Computed values

With r2SCAN, we obtain for crystalline NbYC2 on amorphous HfO2 with 2 O/nm² between them (remark: a learned potential made the glass; this method failed its lab check) a WF_eff of 3.432 eV.